formula, symmetry, case, theory, remark, result
β-Ga2O3, C2/m, "N on O's site next to a vacancy of O, on the O site with 3 Ga neighbours at a mean 1.91 Å and the O site with 4 Ga neighbours at a mean 2.01 Å, net spin 1 μB at charge 0 and 0 μB at charge -1, in a metastable form at charge -1", HSE, one charge is never the lowest (negative U), generalised configuration coordinate offset ΔQ between the 0 and -1 charge states 3.57 amu^½ Å; largest single-atom relaxation between charge states 0 and -1 0.33 Å
4H-carborundum, #186, "Cl-for-C substitution paired with a vanadium-for-Si substitution, on the quasi-cubic site of C and the quasi-cubic site of Si, net spin 2 μB at charge +2 and 3 μB at charge +1", r²SCAN, the spin is unsure, generalised configuration coordinate offset ΔQ between the +2 and +1 charge states 1.46 amu^½ Å; largest single-atom relaxation between charge states +2 and +1 0.25 Å
monoclinic zirconium oxide, #14, "C-for-O substitution, O site with 3 Zr ligands, mean bond length 2.09 Å, net spin moment 2 μB when the charge is +2 and 1 μB when it is +1, metastable geometry at charge +1", r²SCAN, one charge is never the lowest (negative U); the spin is unsure, generalised configuration coordinate offset ΔQ between the +2 and +1 charge states 2.07 amu^½ Å; largest single-atom relaxation between charge states +2 and +1 0.14 Å
zinc-blende indium(III) phosphide, #216, "Ge-for-P substitution, net spin moment: 1 μB for charge 0, 0 μB for charge -1", r²SCAN, -, generalised configuration coordinate offset ΔQ between the 0 and -1 charge states 1.57 amu^½ Å; largest single-atom relaxation between charge states 0 and -1 0.06 Å
wurtzite aluminium nitride, -, "Mg-for-Al substitution paired with an Al vacancy, net spin moment: 3 μB for charge -1, 2 μB for charge -2", HSE, the spin is unsure; the pair isn't bound at some charges, generalised configuration coordinate offset ΔQ between the -1 and -2 charge states 1.02 amu^½ Å; largest single-atom relaxation between charge states -1 and -2 0.10 Å
β-trisilicon tetranitride, #176, "P-for-Si substitution paired with a P-for-Si substitution, net spin moment: 1 μB for charge -1, 0 μB for charge -2", r²SCAN, it has rearranged away from the named sites; one charge is never the lowest (negative U), generalised configuration coordinate offset ΔQ between the -1 and -2 charge states 2.12 amu^½ Å; largest single-atom relaxation between charge states -1 and -2 0.26 Å
interstitial H near the interface of Si3N4 on the polar faces of Al0.25Ga0.75N, -, "in amorphous Si3N4, 5.7 Å from interface 2 with N-face Al0.25Ga0.75N(000-1), bonded to 1 N in charge state +1 and to 1 Si in charge state -1", HSE, one site in one model; the defect moves or rebonds away from this site; its depth differs with its charge; this method missed its lab check; includes rebonding, mass-weighted structural difference between the equilibrium geometries in charge states +1 and -1 8.4 amu^½ Å
α-Al2O3, R-3c, "Cl on O's site, net spin 1 μB at charge 0 and 0 μB at charge -1", r²SCAN, one charge is never the lowest (negative U), generalised configuration coordinate offset ΔQ between the 0 and -1 charge states 1.79 amu^½ Å; largest single-atom relaxation between charge states 0 and -1 0.18 Å
"O vacancy near the interface between amorphous SiO2 and monolayer MoS2, SiO2 on top", -, "d = 5.5 Å from interface 2 into a-SiO2, local coordination 2 × Si", HSE06+D3(BJ), one site in one model; one charge is only metastable; not converged with the cell's size; this method missed its lab check; includes rebonding, mass-weighted structural difference between the equilibrium geometries in charge states +2 and 0 9.3 amu^½ Å
hexagonal lanthanum(III) oxide, #164, "Bi-for-La substitution, M_tot = 0 μ_B at q = 0, M_tot = 1 μ_B at q = -1, metastable state at q = 0", HSE, one charge is never the lowest (negative U), generalised configuration coordinate offset ΔQ between the 0 and -1 charge states 5.10 amu^½ Å; largest single-atom relaxation between charge states 0 and -1 0.30 Å
cubic diamond (carbon), -, "substitutional Na atom, net spin moment: 1 μB for charge -2, 0 μB for charge -3", DD-r2SCAN, an unsure charge correction, generalised configuration coordinate offset ΔQ between the -2 and -3 charge states 0.84 amu^½ Å; largest single-atom relaxation between charge states -2 and -3 0.15 Å
monoclinic hafnium dioxide, -, "C-for-O substitution paired with a Si-for-Hf substitution, O site with Hf coordination number 4 and average bond distance 2.20 Å, supercell moment 1 μB for charge +1, 0 μB for charge 0", HISS, it has rearranged away from the named sites; one charge is never the lowest (negative U), generalised configuration coordinate offset ΔQ between the +1 and 0 charge states 2.84 amu^½ Å; largest single-atom relaxation between charge states +1 and 0 0.16 Å
wurtzite ZnO, P63mc, "Sb on Zn's site, net spin 0 μB at charge +3 and 1 μB at charge +2, in a metastable form at charge +3", HSE, one charge is never the lowest (negative U), generalised configuration coordinate offset ΔQ between the +3 and +2 charge states 1.64 amu^½ Å; largest single-atom relaxation between charge states +3 and +2 0.11 Å
alpha-gallium(III) nitride, -, "S-for-N substitution paired with a Ga vacancy, net spin moment: 2 μB for charge 0, 1 μB for charge -1", HSE, -, generalised configuration coordinate offset ΔQ between the 0 and -1 charge states 1.63 amu^½ Å; largest single-atom relaxation between charge states 0 and -1 0.10 Å
zinc-blende gallium(III) phosphide, -, "Ir-for-Ga substitution, net spin moment: 3 μB for charge -1, 2 μB for charge -2", DD-r2SCAN, the spin is unsure, generalised configuration coordinate offset ΔQ between the -1 and -2 charge states 2.62 amu^½ Å; largest single-atom relaxation between charge states -1 and -2 0.14 Å
interstitial O near the a-HfO2/a-In3GaZn2O8 interface, -, "site 0.3 Å deep on the a-In3GaZn2O8 side of interface 2, coordination 1 Hf + 1 In + 1 O for q = 0, 2 Hf + 1 In for q = -2", HSE, one site in one model; one charge is only metastable; the glass itself may hold the carrier; not converged with the cell's size; its depth differs with its charge; this method missed its lab check; includes rebonding, mass-weighted structural difference between the equilibrium geometries in charge states 0 and -1 26.0 amu^½ Å
α-quartz silicon dioxide, #154, "C-for-Si substitution paired with an O vacancy, M_tot = 0 μ_B at q = +2, M_tot = 1 μ_B at q = +1, metastable state at q = +2", HSE, one charge is never the lowest (negative U), generalised configuration coordinate offset ΔQ between the +2 and +1 charge states 3.56 amu^½ Å; largest single-atom relaxation between charge states +2 and +1 0.61 Å
InGaZnO4, P2/m, "Li on Zn's site next to Sn on In's site, with its cations ordered, on the In site with 6 O neighbours at a mean 2.19 Å, net spin 1 μB at charge +1 and 0 μB at charge 0, in a metastable form at charge +1", HSE, the pair isn't bound at some charges, generalised configuration coordinate offset ΔQ between the +1 and 0 charge states 2.73 amu^½ Å; largest single-atom relaxation between charge states +1 and 0 0.15 Å
elemental silicon-I, -, "substitutional Zn atom paired with a Co interstitial defect, net spin moment: 1 μB for charge 0, 2 μB for charge -1", HISS, the spin is unsure, generalised configuration coordinate offset ΔQ between the 0 and -1 charge states 1.69 amu^½ Å; largest single-atom relaxation between charge states 0 and -1 0.14 Å
hafnon (hafnium orthosilicate), -, "Zn-for-Hf substitution, net spin moment: 2 μB for charge +2, 1 μB for charge +1", DD-r2SCAN, the same atoms are lower as another defect, generalised configuration coordinate offset ΔQ between the +2 and +1 charge states 3.25 amu^½ Å; largest single-atom relaxation between charge states +2 and +1 0.26 Å
interstitial H near the interface of monoclinic ZrO2(001) on amorphous SiO2, -, "6.8 Å into the amorphous SiO2 from interface 2, bonded to 1 O at charge +1, bonded to 1 Si at charge -1", HSE, one site in one model; its depth differs with its charge; this method missed its lab check; includes rebonding, mass-weighted structural difference between the equilibrium geometries in charge states +1 and -1 9.1 amu^½ Å
HfZrO4 (hafnium zirconate), #7, "La-for-Hf substitution, net spin moment: 3 μB for charge +2, 2 μB for charge +1", HSE, the same atoms are lower as another defect; the spin is unsure, generalised configuration coordinate offset ΔQ between the +2 and +1 charge states 3.02 amu^½ Å; largest single-atom relaxation between charge states +2 and +1 0.15 Å
rutile SnO2, P42/mnm, "Cr on Sn's site, net spin 1 μB at charge +1 and 2 μB at charge 0", DD-r2SCAN, the spin is unsure, generalised configuration coordinate offset ΔQ between the +1 and 0 charge states 1.85 amu^½ Å; largest single-atom relaxation between charge states +1 and 0 0.10 Å
CuAu-I ordered InGaAs2, #115, "Re-for-Ga substitution, net spin moment: 1 μB for charge +1, 0 μB for charge 0", r²SCAN, one charge would lose its carrier to a band, generalised configuration coordinate offset ΔQ between the +1 and 0 charge states 1.09 amu^½ Å; largest single-atom relaxation between charge states +1 and 0 0.03 Å